First-principles data

Compound; Case; Functional; Remark; Result
Fe⁺ + NO + 2e⁻ product channel in the electron ionization of gas-phase Fe(NO); -; B2GP-PLYP-D3(BJ)//ωB97X-D3(BJ); "not checked against measurements; a ground state's spin is unsure"; thermochemical threshold energy at 0 K 8.43 eV
cleavage of one Cl atom from adsorbed SiCl2 to form SiCl* and Cl* on the Sc/Si termination of ScSi(010) (axes chosen so that c < a < b); -; harmonic transition-state theory on optB88-vdW//rev-vdW-DF2; "the same calculation in rev-vdW-DF2 missed its lab check on barriers; the program warned about an electronic state; a bond is so stretched that an adsorbate may be little more than its pieces; the barrier may be far too high, as the path may not begin at the reactant's lowest pose; only an estimate, as no saddle converged"; log10 of the backward rate constant in s⁻¹ (300 °C, per site at unit coverages) -3.6
H-passivated Si(110) (one H per top-layer Si); recoil ejection of H from the surface, hydrogen at the very top of the slab, attached through 1 H–Si bond, recoiling perpendicularly outward, 0 K, 1.25 nm² cell; r2SCAN molecular dynamics; not checked against measurements; "outward kinetic energy left to the H once it has escaped (estimated after a recoil of 3.803 eV) 0.12 eV; outward kinetic energy left to the H once it has escaped (estimated after a recoil of 5.187 eV) 1.57 eV"
a-InGaZnO4 functionalized with OH at 6.9 groups/nm²; "O atom (bonded to H and C, and to Ga of the surface; donating an H bond to O) of intact adsorbed iPrOH, at a coverage of 0.86/nm²"; HSE06 ΔSCF on r2SCAN+rVV10 geometries; "its lab check passed, but had no case like this; one small patch, and a learned potential made the glass; the surface is metastable, as it has a lower form"; "core-level O 1s binding energy (from the vacuum level of the adsorbate-free surface, calibrated to one measured line) 537.88 eV; core-level O 1s binding-energy shift (relative to the substrate's own line) 3.35 eV"